Sc2NiAu (Fm-3m, No. 225) / r2SCAN meta-GGA / mean Bader charge (Sc): 1.59 e / mean Bader charge (Ni): -1.23 e / mean Bader charge (Au): -1.95 e